MgCd₂STe₂ (space group Cm), vanadium dopant on a Cd site (site 3 of 4), substitution level 1/12
functional: r2SCAN
total spin moment per cell: 3 μ_B
largest atomic spin magnetic moment: 2.646 μ_B

TiWCo4Ru2Al4 (space group Pmm2)
functional: r2SCAN
calculated density: 8.462 g cm⁻³
mean nearest-neighbour distance: 2.509 angstrom
cell length a: 2.964 angstrom
b lattice parameter: 4.163 angstrom
lattice parameter c: 12.37 angstrom
average distance from Ru to its 8 nearest neighbors: 2.563 angstrom

Mg₃Zn₄O₇ (space group Imm2), La dopant on a Mg site (La(Mg)) (site 2 of 2), substitution level 1/6
functional: PBEsol+D3
remark: doubtful: it includes the strain energy of another functional's geometry
substitution energy E_sub: 0.01 eV

YLuBi₂O₈ (space group C2)
functional: SevenNet-0 (machine-learned potential)
bulk modulus: 113 GPa

NbMoSn₂S₈ (space group Pmm2), Ti dopant on a Sn site (Ti(Sn)) (site 2 of 2), substitution level 1/4
functional: rVV10
substitution energy E_sub: -2.84 eV

Hf₆InAl (space group P4/mmm), Cd dopant on an Al site (Cd(Al)), substitution level 1/4
functional: HSE06
DOS near EF (about ±0.4 eV): 0.671 states/eV per atom

SrCaAg (space group C2/m), (110) facet, film thickness 8.1 Å
functional: PET-MAD-S 1.6 (machine-learned potential)
E_surf: 0.66 J m-2

hcp Fe, substitutional Si dopant (Si(Fe)), substitution level 1/36
functional: PET-OMat-S (machine-learned potential)
substitution energy E_sub: -0.88 eV

Y₂CuZnAs₂O₂ (space group P4̄m2), neutral Cu antisite on the Y site (Cu(Y)), simulation box of 32 atoms
functional: r2SCAN
DOS near EF (about ±0.4 eV): 0.316 states/eV per atom

Ba₂LaRuO₆ (space group R3̄), Nb dopant on a Ba site (Nb(Ba)), substitution level 1/8
functional: HLE16
remark: not the ground state
total spin moment per cell: 9.001 μ_B
largest atomic spin magnetic moment: 1.871 μ_B

MnNi₂Al₃ (space group P4/mmm), Tl dopant on an Al site (Tl(Al)) (13-fold site), substitution level 1/12
functional: r2SCAN
cell length a: 2.845 angstrom
lattice parameter c: 9.541 angstrom
mean dopant-site bond length (CN = 13): 2.777 angstrom
per-atom volume change ΔV/V0: 3.674 %

Zr6NO (space group R-3), neutral N vacancy, 32-atom cell, from the pure elements
functional: HSE06
remark: doubtful: it includes the strain energy of another functional's geometry
formation enthalpy: 3.96 eV